- Ga2AlBP4 (space group P3m1): DFT-PBEsol CBM effective mass 0.23 m_e
- Al4SbAs3 (space group P-43m): DFT-PBEsol CBM effective mass 0.15 m_e
- Si3Ge3N8 (space group R3): PBE+D3(BJ) CBM effective mass 0.35 m_e
- W3MoSe8 (space group Imm2), +3% uniaxial strain along [001]: GFN1-xTB (tight binding) CBM effective mass 0.86 m_e
- CsAuAgCl3 (space group Ama2): BLYP CBM effective mass 0.88 m_e
- WMoSe4, 2D form: optB88-vdW CBM effective mass 0.47 m_e
- ScNbO4 (space group Cmmm), +4.5% shear strain between [001] and [100]: DFT-PBE CBM effective mass 0.88 m_e
- ScGa2Al3N6 (space group Cm): DFT-PBEsol CBM effective mass 0.29 m_e
- Ga2Al3As5 (space group R3m): DFT (LDA) CBM effective mass 0.07 m_e
- cubic perovskite CsCaF3 (space group Pm-3m): RPBE+D3 CBM effective mass 0.46 m_e
- W3MoS2Se6 (space group P3m1), -0.8% biaxial strain in the (0001) plane: DFT (LDA) CBM effective mass 0.63 m_e
- SnSiS4 (space group P-4m2): PBE+D3(BJ) CBM effective mass 0.24 m_e
- Sc2GaAlO6 (space group Cm): DFT-PBEsol CBM effective mass 0.57 m_e
- Li2NbBiO6 (space group R3), +1% uniaxial strain along [0001]: DFT (LDA) CBM effective mass 0.60 m_e
- Hf2TiS6 (space group C2/m), +2% biaxial strain in the (001) plane, other dimensions held: LAK (remark: doubtful) CBM effective mass 1.02 m_e
- NaBiSSe (space group I41md), -1.5% biaxial strain in the (110) plane: DFT-PBEsol (remark: doubtful: the k-points may have missed a band edge, or a crossing of bands) CBM effective mass 0.13 m_e
- Pb2SSe (space group Pmm2): DFT-PBE CBM effective mass 0.12 m_e
- WSSe (space group P-6m2), -3% biaxial strain in the (0001) plane: vdW-DF-cx CBM effective mass 0.40 m_e
- SnSi4C5 (space group I-4): DFT-PBEsol (remark: doubtful) CBM effective mass 0.31 m_e
- ZnSiO3 (space group R32), +4.5% uniaxial strain along [11-20], other dimensions held: DFT-PBEsol CBM effective mass 0.30 m_e
- TiGeO4 (space group R-3m), on the lattice of SnGeO4: SCAN CBM effective mass 1.98 m_e
- AlGa3O6 (space group R-3): DFT-r2SCAN CBM effective mass 0.29 m_e
- InAsF4 (space group Cmmm): DFT-PBE CBM effective mass 0.68 m_e
- LaCuS2 (space group P21/c), -2% uniaxial strain along [010]: DFT-PBE CBM effective mass 0.51 m_e
- Pb3BrI5 (space group P3m1): optB88-vdW CBM effective mass 0.49 m_e
- TiGeSi2O8 (space group P3m1): DFT (LDA) CBM effective mass 3.59 m_e
- SnSi3O8 (space group Cmmm), +2.25% shear strain between [010] and [001]: DFT-r2SCAN CBM effective mass 0.37 m_e
- MgCd2S3 (space group Imm2): DFT-PBEsol CBM effective mass 0.18 m_e
- NaMnBi (space group P4/nmm), +1.5% biaxial strain in the (110) plane: TASK CBM effective mass 1.33 m_e
- In2GaScN4 (space group I-4), +2.4% biaxial strain in the (100) plane: DFT-PBEsol CBM effective mass 0.26 m_e
- InGa2Al2N5 (space group R3m), -1.6% biaxial strain in the (11-20) plane: DFT-r2SCAN CBM effective mass 0.22 m_e
- PbSi3O8 (space group Cmmm): DFT-PBE CBM effective mass 0.29 m_e